Simulation summary

tetragonal NbCr₇ in I4/mmm, no. 139; r²SCAN; lowest zone-center optical phonon frequency (negative if imaginary): 164.0 cm^-1
trigonal SrZnCu₂As₂ in P-3m1, no. 164; r2SCAN+SOC; atomic volume: 18.3 Å3/atom